Calculated properties

HSE06 on r²SCAN geometries run on amorphous HfO2 initially with 6.7 OH per nm², after 6.7 per nm² of the OH were replaced with Cl, recoil ejection of HfCl from the surface, kick along the outward surface normal applied to HfCl as a unit, bridging ligands included, 3 Hf-O, 3 Hf-Cl and 1 Cl-Hf surface bonds, Hf 3.66 Å beneath the topmost atom, 1.19 nm² supercell, T = 0 K (remark: not checked against measurements; a learned potential made the glass) finished: frozen-atom removal energy (to take neutral HfCl far away with every atom frozen) = 19.07 eV